DFT results

Ge2Si2C (space group Imm2), at 4 GPa; PBEsol; average DOS within approximately ±0.2 eV of the Fermi level 0.126 states/eV per atom
tetragonal Al3Cu2Au (space group #123); HSE06 (remark: doubtful: it includes the strain energy of another functional's geometry); formation energy from the elements -0.20 eV atom⁻¹
monoclinic ZnAg2Hf2F14 (space group #12), P = 2.5 GPa; HSE06; calculated bandgap energy 0.95 eV
Cs2UI6 (space group P-3m1); PBEsol+U; highest spin moment of any atom 2.010 μ_B